{"formula": "Zn3BeS4", "sg": "P-43m, #215", "xc": "r²SCAN", "phonon free energy Fph(50 K) [meV per atom]": 47, "phonon free energy Fph(100 K) [meV per atom]": 45, "phonon free energy Fph(200 K) [meV per atom]": 32, "phonon free energy Fph(298 K) [meV per atom]": 10, "phonon free energy Fph(600 K) [meV per atom]": -98, "phonon free energy Fph(1000 K) [meV per atom]": -298}
{"formula": "Ba3ZrSn2O9", "sg": "P-3m1, #164", "xc": "r²SCAN", "phonon free energy Fph(50 K) [meV per atom]": 54, "phonon free energy Fph(100 K) [meV per atom]": 52, "phonon free energy Fph(200 K) [meV per atom]": 40, "phonon free energy Fph(298 K) [meV per atom]": 20, "phonon free energy Fph(600 K) [meV per atom]": -82, "phonon free energy Fph(1000 K) [meV per atom]": -273}
{"formula": "PbFCl-type CaClF", "xc": "r²SCAN", "phonon free energy Fph(50 K) [meV per atom]": 39, "phonon free energy Fph(100 K) [meV per atom]": 37, "phonon free energy Fph(200 K) [meV per atom]": 23, "phonon free energy Fph(298 K) [meV per atom]": -1, "phonon free energy Fph(600 K) [meV per atom]": -116, "phonon free energy Fph(1000 K) [meV per atom]": -328}
{"formula": "Zr8C5N3", "sg": "R-3m, #166", "xc": "r²SCAN", "phonon free energy Fph(50 K) [meV per atom]": 66, "phonon free energy Fph(100 K) [meV per atom]": 66, "phonon free energy Fph(200 K) [meV per atom]": 58, "phonon free energy Fph(298 K) [meV per atom]": 44, "phonon free energy Fph(600 K) [meV per atom]": -38, "phonon free energy Fph(1000 K) [meV per atom]": -201}
{"formula": "NiV2Te2O10", "sg": "P-1, #2", "xc": "r2SCAN+U", "phonon free energy Fph(50 K) [meV per atom]": 71, "phonon free energy Fph(100 K) [meV per atom]": 70, "phonon free energy Fph(200 K) [meV per atom]": 61, "phonon free energy Fph(298 K) [meV per atom]": 45, "phonon free energy Fph(600 K) [meV per atom]": -38, "phonon free energy Fph(1000 K) [meV per atom]": -203}
{"formula": "ThP2S6", "sg": "P42/m, #84", "xc": "r2SCAN+rVV10", "phonon free energy Fph(50 K) [meV per atom]": 49, "phonon free energy Fph(100 K) [meV per atom]": 45, "phonon free energy Fph(200 K) [meV per atom]": 29, "phonon free energy Fph(298 K) [meV per atom]": 5, "phonon free energy Fph(600 K) [meV per atom]": -110, "phonon free energy Fph(1000 K) [meV per atom]": -319}
{"formula": "CuRu3O12", "sg": "R3c, #161", "xc": "r²SCAN", "phonon free energy Fph(50 K) [meV per atom]": 67, "phonon free energy Fph(100 K) [meV per atom]": 63, "phonon free energy Fph(200 K) [meV per atom]": 46, "phonon free energy Fph(298 K) [meV per atom]": 22, "phonon free energy Fph(600 K) [meV per atom]": -87, "phonon free energy Fph(1000 K) [meV per atom]": -287}
{"formula": "ThTe3", "sg": "P21/m", "xc": "r2SCAN+rVV10", "phonon free energy Fph(50 K) [meV per atom]": 16, "phonon free energy Fph(100 K) [meV per atom]": 8, "phonon free energy Fph(200 K) [meV per atom]": -24, "phonon free energy Fph(298 K) [meV per atom]": -67, "phonon free energy Fph(600 K) [meV per atom]": -245, "phonon free energy Fph(1000 K) [meV per atom]": -541}
{"formula": "ordered In0.125Ga0.875Sb", "sg": "F-43m, #216", "xc": "r2SCAN+rVV10", "phonon free energy Fph(50 K) [meV per atom]": 26, "phonon free energy Fph(100 K) [meV per atom]": 20, "phonon free energy Fph(200 K) [meV per atom]": -4, "phonon free energy Fph(298 K) [meV per atom]": -39, "phonon free energy Fph(600 K) [meV per atom]": -189, "phonon free energy Fph(1000 K) [meV per atom]": -448}
{"formula": "YCuSnSe3", "sg": "P21/m, #11", "xc": "r²SCAN", "phonon free energy Fph(50 K) [meV per atom]": 21, "phonon free energy Fph(100 K) [meV per atom]": 15, "phonon free energy Fph(200 K) [meV per atom]": -11, "phonon free energy Fph(298 K) [meV per atom]": -49, "phonon free energy Fph(600 K) [meV per atom]": -210, "phonon free energy Fph(1000 K) [meV per atom]": -483}
{"formula": "CuBO2", "sg": "I-42d, #122", "xc": "r²SCAN", "phonon free energy Fph(50 K) [meV per atom]": 92, "phonon free energy Fph(100 K) [meV per atom]": 91, "phonon free energy Fph(200 K) [meV per atom]": 83, "phonon free energy Fph(298 K) [meV per atom]": 69, "phonon free energy Fph(600 K) [meV per atom]": -4, "phonon free energy Fph(1000 K) [meV per atom]": -151}
{"formula": "TbS2", "sg": "P21/c, #14", "xc": "r²SCAN", "phonon free energy Fph(50 K) [meV per atom]": 36, "phonon free energy Fph(100 K) [meV per atom]": 33, "phonon free energy Fph(200 K) [meV per atom]": 16, "phonon free energy Fph(298 K) [meV per atom]": -11, "phonon free energy Fph(600 K) [meV per atom]": -136, "phonon free energy Fph(1000 K) [meV per atom]": -360}